interstitial H in amorphous In-Ga-Zn oxide (In:Ga:Zn = 3:1:2), 168-atom sample no. 5
functional: r2SCAN + transition-state theory
remark: a learned potential made the glass; the activation energy is too high, to judge by measurements
log10 of the Arrhenius prefactor of the diffusivity in cm²/s for charge +1 between 100 and 400 °C: -2.1

a-In-Ga-Zn-O (In:Ga:Zn = 4:2:3) containing an H_i defect, independent structural model 1 with 168 atoms
functional: r2SCAN + transition-state theory
remark: a learned potential made the glass; the activation energy is too high, to judge by measurements
log10 of the Arrhenius prefactor of the diffusivity in cm²/s for charge +1 between 100 and 400 °C: -1.0

interstitial H in non-crystalline Ga-Zn oxide of metal ratio Ga:Zn = 1:2, independent structural model 5 with 156 atoms
functional: r2SCAN + transition-state theory
remark: a learned potential made the glass; the activation energy is too high, to judge by measurements
log10 of the Arrhenius prefactor of the diffusivity in cm²/s for charge +1 between 100 and 400 °C: -1.8